First-principles data

Within r2SCAN-L, In3GaSe3S (space group #8) (+1.5% uniaxial strain along [001]) is found to have a calculated bandgap of 0.79 eV. CsIrS2 (space group #166) was studied in DFT-HSE06, where its calculated bandgap equals 0.00 eV. PbH4O2BrCl (space group #8) was studied in DFT-PBEsol, where its calculated bandgap equals 3.49 eV. CdZn3Se3Te (space group #156) (-0.75% uniaxial strain along [11-20]) was studied in DFT-HSE06, where its calculated bandgap equals 0.67 eV. In the lab, Al0.5In0.5N (alloy, wurtzite, P63mc) shows an optical gap of 2.56 eV (film, sputtered on sapphire, degenerate n-type 10^20-10^21 cm-3, Burstein-Moss shifted). Within DFT-HSE06, InAlN2 (space group #31) (-0.8% uniaxial strain along [010]) is found to have a calculated bandgap of 2.25 eV. BeZn3S4 (space group #215) was studied in r2SCAN+D4, where its calculated bandgap equals 3.45 eV. Mg2Pb2SSe3 (space group #156) was studied in SCAN, where its calculated bandgap equals 1.22 eV. YTiNb2Ge2 (space group P4mm) (on the lattice of YScNb2Ge2) was studied in HSEsol, where its calculated bandgap equals 0.00 eV. Pb3CdSSe3 (space group R3m) was studied in revPBE0, where its calculated bandgap equals 1.60 eV. Within OFR2, Pd5Sn (space group #12) (-1.5% biaxial strain in the (010) plane) is found to have a calculated bandgap of 0.00 eV. Within revTPSS, Mo4IrRh3 (space group #139) is found to have a calculated bandgap of 0.00 eV. Within DFT (LDA), InHfF5 (space group Imm2) (on the lattice of InTiF5) is found to have a calculated bandgap of 3.20 eV. Ti6Al3C2N (space group #8) (+2.4% biaxial strain in the (010) plane) was studied in DFT-HSE06, where its calculated bandgap equals 0.00 eV. Ba4SiGe (space group #166) was studied in HLE17, where its calculated bandgap equals 0.44 eV. Within AK13, Ga6P2As3Sb (space group #115) (+3% biaxial strain in the (001) plane, other dimensions held) is found to have a calculated bandgap of 0.89 eV. Within DFT-PBEsol, LiBeAs (space group #187) is found to have a calculated bandgap of 0.00 eV.